DFT results

compound & space group & system & functional & remark & result \\
\hline
WTe2 & - & sheet & HSE06@PBE & - & computed band gap E$_g$ 1.72 eV \\
Ag$_3$Ca & I4/mmm & - & PBEsol & - & computed band gap E$_g$ 0.00 eV \\
MoSiC$_2$ & P6$_3$mc & at 5 gigapascals & PBEsol & - & DOS near E$_F$ (about ±0.2 eV) 0.436 states/eV per atom \\
Al$_5$InP$_6$ & Cm & - & PBEsol & doubtful & m$_e$* 0.33 m0 \\
Zn$_3$MgO$_4$ & P3m1 & - & PW91 & doubtful: it includes the strain energy of another functional's geometry & E$_f$ -1.77 eV/atom \\
MoZrN$_2$ & R-3m & - & PBE & - & E$_f$ -0.91 eV/atom \\
In3Ga2AlSb6 & Cm & - & rVV10 & doubtful: it includes the strain energy of another functional's geometry & E$_f$ -0.09 eV/atom \\
Hg$_2$SeTe & P-4m2 & -4.5% [001] uniaxial strain & MACE-MPA-0 (machine-learned potential) & - & atomic volume 33.7 Å^3/atom \\
HgAg$_5$SbO$_6$ & P-31c & under biaxial strain of -2.4% in the (11-20) plane & PBE & - & lattice parameter along the a axis 5.965 Å; unit-cell edge length c 12.18 Å; density ρ 8.249 g/cc; mean nearest-neighbour distance 2.113 Å; smallest first-neighbour distance of antimony 2.025 Å; distance from antimony to the furthest atom in its first coordination sphere 2.043 Å \\
AgCuAl2 & P2/m & +2.4% biaxial strain in the (001) plane & PBE & - & min. optical phonon freq. at Γ (imag. as negative) 92.79 1/cm \\
Pt$_2$ThGe$_2$ & P4/nmm & - & r²SCAN & - & E$_f$ -0.99 eV/atom \\
Bi$_2$La & Cmce & under biaxial strain of -1% in the (010) plane & PBEsol & - & computed band gap E$_g$ 0.00 eV \\
AlCoAg$_2$F$_7$ weberite & - & - & r²SCAN & - & total magnetic moment per atom 0.00 μB/atom \\
SiSn & I-4m2 & at 6 gigapascals & r²SCAN & - & DOS near E$_F$ (about ±0.2 eV) 0.358 states/eV per atom; average v$_F$ 13.21 10⁵ m/s \\
NbZrPb$_2$O$_6$ & P4/mmm & - & SevenNet-0 (machine-learned potential) & - & min. optical phonon freq. at Γ (imag. as negative) -112.8 1/cm \\
Ga$_2$CaAs$_2$ & R-3m & - & r²SCAN & - & atomic volume 23.1 Å^3/atom \\